With r2SCAN, we obtain for Mn at the symmetric Σ9 (221)[1-10] tilt GB in Mo (bcc) (solute coverage of 1.12 nm⁻²) (remark: this method missed its lab check) a segregation energy from its most stable site in bulk Mo (negative if bound) (most stable site) of -0.90 eV.